{"compound": "Si dangling bond (backed by three C) with added S near the interface of nitrided SiO2 on the polar faces of 4H-SiC", "system": "4H-SiC (0001) Si-face/SiO2 after nitridation, interface 1, 0.7 Å into the 4H-SiC", "method": "DFT-HSE06", "remark": "one site in one model; the site was built around H, so may be tight; a lower structure may be missing; its depth differs with its charge; not checked against measurements", "passivation reaction energy (negative if exothermic) exchanging atoms with orthorhombic S8 (Fermi level at mid-gap of 4H-SiC) [eV]": -0.34, "passivation reaction energy (negative if exothermic) from H2S, releasing H2 (Fermi level at mid-gap of 4H-SiC) [eV]": 0.09}